Compound	Symmetry	Method	Result
Hf₂TaInC₂	P6₃/mmc, no. 194	r2SCAN meta-GGA	magnitude of CQ(Ta) 488 MHz; highest Ta NQR frequency 105 MHz; principal component of the electric field gradient at the indium site -23.3 ×10²¹ V/m²; asymmetry parameter η of the In EFG tensor 0.00; magnitude of CQ(In) 435 MHz; highest In NQR frequency 72.6 MHz
Cs₂CaCdI₆	P-3m1, no. 164	r²SCAN with spin–orbit coupling	valence-band spin splitting Δv 0.00 meV; valence-band spin-splitting coefficient α 0.00 eV Å; spin-splitting energy ΔE (CB) 0.00 meV; CB spin-splitting coefficient α 0.00 eV Å